First-principles data

## orthorhombic SrH₂F₄ (No. 70)
HSE06 hybrid DFT results
mean atomic volume: 12.6 A^3/atom

## tetragonal intermetallic Pt₅Ni₄Cu (No. 123)
DFT (PBEsol) results
mean atomic volume: 12.9 A^3/atom

## rhombohedral BiSb₆As (No. 160)
SCAN results
mean atomic volume: 30.1 A^3/atom

## monoclinic ordered Sn₀.₂₅Ge₀.₇₅SSe₀.₅Te₀.₅ (No. 8)
rev-vdW-DF2 results
mean atomic volume: 23.8 A^3/atom

## CsCl-type LuCd (Pm-3m)
DFT (PBEsol) results
mean atomic volume: 23.5 A^3/atom

## cubic intermetallic W₃Ir (No. 223)
r2SCAN meta-GGA results
mean atomic volume: 15.6 A^3/atom

## monoclinic ordered CoSi₀.₅Ge₀.₅ (No. 8)
BEEF-vdW results
mean atomic volume: 12.7 A^3/atom

## IrCuO4 (I41md)
r2SCAN meta-GGA results
mean atomic volume: 10.1 A^3/atom